AgMg$_{2}$(103) surface in I4/mmm
functional: DFT (r2SCAN)
surface formation energy: 0.84 J/m^2